Calculated properties

DFT-HSE06 run on alpha-Al2O3, complex of a F dopant on an O site and a Ca dopant on an Al site, charge -1, spin 1/2, about C1 symmetry, nucleus: Al with 5 O at 1.81 to 2.04 Å, 2.72 Å from the atom with the most spin (remark: this charge is never the stable one; the isotropic part lacks core polarization) finished: ²⁷Al Fermi contact coupling A_iso = 135 MHz, ²⁷Al anisotropic hyperfine constant b (A∥ = a + 2b) = 8.45 MHz
DD-PBE0 on HSE06 geometries run on wurtzite AlN in P63mc, Li on Al's site, charge 0, spin 1, about Cs symmetry, nucleus: Al with 4 N at 1.87 to 1.91 Å, 1.91 Å from the atom with the most spin (remark: the isotropic part lacks core polarization) finished: ²⁷Al Fermi contact coupling A_iso = -11.7 MHz, ²⁷Al anisotropic hyperfine constant b (A∥ = a + 2b) = 0.66 MHz